Simulation summary

[scalar-relativistic r2SCAN] two-atom system of uncharged Be and Au in free space, lowest electronic state found, classical scattering, repulsive part of the potential, Au projectile on a stationary Be target, lab-frame energy (remark: not checked against measurements): S_n(E = 2286 eV) = 479 eV Å², S_n(E = 6857 eV) = 814 eV Å², S_n(E = 22856 eV) = 1260 eV Å², S_n(E = 68567 eV) = 1670 eV Å²
[HSE06 (relaxed in HSE06)] a-In₂O₃:F_i, site occupied as fluoride at defect charge -1, F shared by two In cations 2.15 and 2.17 Å away, electron chemical potential at the CBM, ½F₂ reference state (remark: a learned potential made the glass; not checked against measurements; one site in one model): E^f (q = -1) = -2.57 eV
[r2SCAN-D4//ωB97X-D3(BJ)] the gas-phase dissociative electron attachment e⁻ + CH2CN → CH2C⁻ + N, parent molecule: cyanomethyl radical (remark: not checked against measurements): thermodynamic threshold energy at 0 K = 5.93 eV
[transition-state theory on optB88-vdW//r2SCAN+rVV10] bare W(110), reaction [CH3S]* + HfCl4 → Cl* + [CH3S]HfCl3 at a full inhibitor layer of methanethiol (bound by MeSH → CH3S* + ½ H2; 8.1 per nm²), less one molecule per cell,, 1.48 nm² cell, gas at 10 Pa (remark: not checked against measurements; a lower path may exist; the reference layer relaxed to a lower form; with estimated vibrations): log10 of the site-normalised net rate (s⁻¹) at 150 °C, parallel reactions not considered = -12.1, log10 of the site-normalised net rate (s⁻¹) at 250 °C, parallel reactions not considered = -10.0, log10 of the site-normalised net rate (s⁻¹) at 350 °C, parallel reactions not considered = -8.6